Computed values

formula  case  functional  remark  EB, positive when bound, relative to interstitial H 5.0 Å deep in amorphous InGaZnO4, EF = E_VBM of amorphous InGaZnO4 [eV]  hydrogen binding energy with respect to interstitial H 5.0 Å into amorphous InGaZnO4 (positive = bound), Fermi level in the middle of the amorphous InGaZnO4 band gap [eV]  binding energy (positive if bound) relative to interstitial H 5.0 Å into the amorphous InGaZnO4, Fermi level at the CBM of amorphous InGaZnO4 [eV]
near-interfacial V_O defect with one H atom added, a-SiO2 on a-InGaZnO4, model #2  d_int = 3.2 Å (in a-InGaZnO4, from interface #1)  HSE06  one site in one model; the defect moves or rebonds away from this site; an unsure charge correction; a lower structure may be missing; the passivant doesn't stay bonded at the defect; includes a wider rearrangement of the stack; not checked against measurements  -0.01  -0.01  -0.01